Within r2SCAN+rVV10, PdTiSe₂ (No. 12) is found to have an exfoliation energy of 21.3 meV/Å², an exfoliation energy of 61 meV/atom, an exfoliation energy from a better stacking of 31.5 meV/Å², a layer ionisation energy of 5.55 eV and a layer electron affinity of 4.78 eV.
Within r2SCAN+rVV10, GdPSeS₃ (No. 11) is found to have an exfoliation energy of 15.5 meV/Å², an exfoliation energy of 54 meV/atom, a layer ionisation energy of 6.57 eV, a layer electron affinity of 4.25 eV and a layer thickness between outermost nuclei of 5.34 Å.
Ni₁₁Ge₂Se₄ (No. 99) was studied in r2SCAN+rVV10, where its exfoliation energy equals 30.9 meV/Å², its exfoliation energy equals 23 meV/atom, its layer states at Fermi level equals 0.45 per eV per atom, its layer step in vacuum level equals 0.11 eV and its layer net moment equals 0.12 μB per formula unit.
Within r2SCAN+U+rVV10, V₂Te₂O₇F₂ (No. 2) is found to have an exfoliation energy of 45.0 meV/Å², an exfoliation energy of 120 meV/atom and a layer ionisation energy of 6.18 eV.
Within r2SCAN+rVV10, Zr₂TaTe₆ (No. 12) is found to have an exfoliation energy of 22.5 meV/Å², an exfoliation energy of 98 meV/atom, an exfoliation energy from a better stacking of 22.7 meV/Å², a layer states at Fermi level of 0.41 per eV per atom and a layer work function of 4.75 eV.
Within r2SCAN+rVV10, CdSnSCl2 (Cmcm) is found to have an exfoliation energy of 24.8 meV/Å², an exfoliation energy of 94 meV/atom, an exfoliation energy without relaxing the layer of 30.5 meV/Å² and a layer ionisation energy of 6.42 eV.
Nb2Se3 (P3m1) was studied in r2SCAN+rVV10, where its exfoliation energy equals 24.7 meV/Å², its exfoliation energy equals 51 meV/atom, its layer states at Fermi level equals 0.38 per eV per atom, its layer step in vacuum level equals 0.19 eV and its layer net moment equals 0.29 μB per formula unit.
Within r2SCAN+rVV10, Ca₄SiN (No. 63) is found to have an exfoliation energy of 55.5 meV/Å², an exfoliation energy of 149 meV/atom, an exfoliation energy from a better stacking of 59.9 meV/Å², a layer states at Fermi level of 0.08 per eV per atom and a layer band overlap of 0.04 eV.
Cu₂MoS₄ (No. 111) was studied in r2SCAN+rVV10, where its exfoliation energy equals 18.0 meV/Å², its exfoliation energy equals 74 meV/atom, its exfoliation energy from a better stacking equals 19.6 meV/Å² and its layer ionisation energy equals 5.91 eV.
CoC₄N₂H₄Cl₂ (No. 65) was studied in r2SCAN+rVV10, where its exfoliation energy equals 18.9 meV/Å², its exfoliation energy equals 36 meV/atom, its layer ionisation energy equals 5.55 eV, its layer electron affinity equals 4.07 eV and its layer thickness between outermost nuclei equals 4.13 Å.
Zr₂Te₄O₁₁Cl₂ (No. 2) was studied in r2SCAN+rVV10, where its exfoliation energy equals 32.5 meV/Å², its exfoliation energy equals 69 meV/atom and its exfoliation energy without relaxing the layer equals 42.4 meV/Å².
Within r2SCAN+rVV10, Tl₂(SeO₃)₃ (No. 14) is found to have an exfoliation energy of 20.7 meV/Å², an exfoliation energy of 38 meV/atom, a layer ionisation energy of 7.12 eV and a layer electron affinity of 4.07 eV.
BaSrIr₂Si₂ (No. 99) was studied in r2SCAN+rVV10, where its exfoliation energy equals 45.1 meV/Å², its exfoliation energy equals 126 meV/atom, its layer states at Fermi level equals 0.65 per eV per atom, its layer step in vacuum level equals 0.01 eV and its layer net moment equals 0.48 μB per formula unit.
Within r2SCAN+rVV10, CuCrP₂Se₆ (No. 5) is found to have an exfoliation energy of 17.6 meV/Å², an exfoliation energy of 59 meV/atom, a layer ionisation energy of 5.26 eV and a layer electron affinity of 4.30 eV.
NiSbTe₃ (No. 12) was studied in r2SCAN+rVV10, where its exfoliation energy equals 33.0 meV/Å², its exfoliation energy equals 155 meV/atom and its exfoliation energy without relaxing the layer equals 40.3 meV/Å².
Within r2SCAN+rVV10, PdSnS4 (C2/m) is found to have an exfoliation energy of 21.6 meV/Å², an exfoliation energy of 80 meV/atom and a layer ionisation energy of 6.57 eV.